Computed values

- gallium monoarsenide (GaAs), Ga-site Mg adjacent to Li in an interstitial position (Mg_Ga–Li_i), charge 0, C2v symmetry: RPBE at r²SCAN's lattice ⟨d(Li–As)⟩ (defect Li, 4 neighbors, 64-site cell, 1 k-point) 2.503 angstrom, ⟨d(Mg–As)⟩ (defect Mg, 4 neighbors, 64-site cell, 1 k-point) 2.532 angstrom